Simulation summary

We ran r2SCAN and HSE06 on Sr2Ag3RuO6 (C2/m) (remark: has imaginary modes) and found that its electronic permittivity is 5.04, its refractive index is 2.24, its birefringence is 0.221, its reflectance below the gap is 0.147, its electronic polarisability is 27.2 Å³ per formula unit and its highest polar longitudinal frequency is 676 cm-1.

When BaY2S4 (Cmcm) is calculated with r2SCAN and r2SCAN+rVV10, the electronic permittivity is 5.55, the ionic permittivity is 9.63, the refractive index is 2.36, the birefringence is 0.042, the reflectance below the gap is 0.163 and the electronic polarisability is 25.8 Å³ per formula unit.

When Mg2VO3(PO4) (Cm) is calculated with HSE06, the electronic permittivity is 3.15, the refractive index is 1.78, the birefringence is 0.074, the reflectance below the gap is 0.078 and the electronic polarisability is 12.4 Å³ per formula unit.

When WO3 (Im-3) is calculated with HSE06, the electronic permittivity is 6.97, the refractive index is 2.64, the birefringence is 0.000, the reflectance below the gap is 0.203 and the electronic polarisability is 8.30 Å³ per formula unit. In the lab, WO3 (P21/c) shows an electronic permittivity of 5 (300 K), a refractive index of 2.3 and a size of the birefringence of 0.42 (single crystal, 298 K, maximum birefringence, modified Chaulnes method).

We ran HSE06 on α-hexacelsian (BaAl2Si2O8) and found that its electronic permittivity is 2.43, its refractive index is 1.56, its birefringence is 0.006, its reflectance below the gap is 0.048 and its electronic polarisability is 14.7 Å³ per formula unit. In experiments on BaAl2Si2O8 (celsian, C2/c), the refractive index is 1.59 (at 589 nm, mean over optical directions) and the size of the birefringence is 0.01 (at 589 nm).

We ran HSE06 on Ba2Nd2Cu2Ti2O11 (P4/mmm) and found that its electronic permittivity is 4.98, its refractive index is 2.23, its birefringence is 0.121, its reflectance below the gap is 0.145 and its electronic polarisability is 32.9 Å³ per formula unit.

When Ni2GaSbO6 (R3) is calculated with r2SCAN+U and HSE06, the electronic permittivity is 4.23, the ionic permittivity is 6.78, the refractive index is 2.06, the birefringence is 0.014, the reflectance below the gap is 0.120 and the electronic polarisability is 12.8 Å³ per formula unit.

We ran r2SCAN+U and PBEsol+U on quadruple perovskite YCu3Fe4O12 (Im-3) and found that its electronic permittivity is 15.1, its ionic permittivity is 21.4, its refractive index is 3.89, its birefringence is 0.000, its reflectance below the gap is 0.349 and its electronic polarisability is 39.3 Å³ per formula unit.

We ran r2SCAN+U and HSE06 on Ca2TaVO6 (P21/c) and found that its electronic permittivity is 4.44, its ionic permittivity is 19.1, its refractive index is 2.11, its birefringence is 0.023, its reflectance below the gap is 0.127 and its electronic polarisability is 14.9 Å³ per formula unit.

When Al2Si2O7 (C2/m) is calculated with HSE06, the electronic permittivity is 2.85, the refractive index is 1.69, the birefringence is 0.047, the reflectance below the gap is 0.066 and the electronic polarisability is 9.80 Å³ per formula unit. In experiments on Al2Si2O7 (high-pressure phase), the refractive index is 1.757 (at 589 nm, mean index, synthesised above about 100 kbar, possible OH content).

When SrGdCuSe3 (Pnma) is calculated with r2SCAN+rVV10 and PBEsol, the electronic permittivity is 8.09, the ionic permittivity is 7.39, the refractive index is 2.84, the birefringence is 0.237, the reflectance below the gap is 0.230 and the electronic polarisability is 24.6 Å³ per formula unit.

We ran r2SCAN and r2SCAN+rVV10 on GeF2 (Pnma) (remark: has imaginary modes) and found that its electronic permittivity is 2.99, its refractive index is 1.73, its birefringence is 0.100, its reflectance below the gap is 0.071, its electronic polarisability is 4.40 Å³ per formula unit and its highest polar longitudinal frequency is 618 cm-1.

We ran r2SCAN and r2SCAN+rVV10 on SnO (Pmn21) and found that its electronic permittivity is 6.33, its ionic permittivity is 5.25, its refractive index is 2.52, its birefringence is 0.356, its reflectance below the gap is 0.186 and its electronic polarisability is 5.81 Å³ per formula unit. In experiments on SnO (P4/nmm), the refractive index is 2.78 (at 589 nm).

We ran HSE06 on CuAuF6 (R-3) and found that its electronic permittivity is 7.62, its refractive index is 2.76, its birefringence is 0.170, its reflectance below the gap is 0.219 and its electronic polarisability is 17.1 Å³ per formula unit.

We ran HSE06 on Ba2Fe2Ti4O13 (C2/m) and found that its electronic permittivity is 4.69, its refractive index is 2.16, its birefringence is 0.138, its reflectance below the gap is 0.135 and its electronic polarisability is 35.4 Å³ per formula unit.

When Sr2WMoO6 (P21/c) is calculated with HSE06, the electronic permittivity is 6.46, the refractive index is 2.54, the birefringence is 0.161, the reflectance below the gap is 0.190 and the electronic polarisability is 20.0 Å³ per formula unit.